At the PBEsol0 level, a phosphorus-for-oxygen substitution in Na<sub>3</sub>OCl (Pm-3m) (12.5% P) (remark: doubtful: the cells may be in different spin or electronic states, so their differences needn't come from the stated change) shows a calculated widest gap near the Fermi level of 1.994 eV and a calculated gap between filled and empty levels of 1.994 eV.